First-principles data

Within TM, a neutral Ga-on-As antisite (site 2 of 2) in Ga3Al3P4As2 (space group Cm) (36-atom cell) (remark: doubtful: the moment doesn't fit the electron count, so bands are partly filled on this k-mesh) is found to have a computed maximum gap around the Fermi energy of 0.767 eV and a computed highest occupied to lowest unoccupied eigenvalue gap of 0.000 eV.